## RuCo5Al6 (0 1 0) [Cmmm], 6.0 Å thick film
DFT-r2SCAN results
density of states within about 0.2 eV of the Fermi level: 0.750 states/eV per atom

## full-Heusler Co2MnGa (1 1 0), 8.0 Å thick film
rSCAN results
density of states within about 0.2 eV of the Fermi level: 0.755 states/eV per atom
spin polarisation near the Fermi level: -27.07 %
largest spin moment on one atom: 3.470 μB

## Co4ZnGa3 (1 1 0) [P4/mmm], 10.0 Å thick film
DFT-HSE06 results
density of states within about 0.2 eV of the Fermi level: 0.348 states/eV per atom

## Ti2NbC (1 1 0) [C2/m], 10.3 Å thick film
r²SCAN+rVV10 results
density of states within about 0.2 eV of the Fermi level: 0.919 states/eV per atom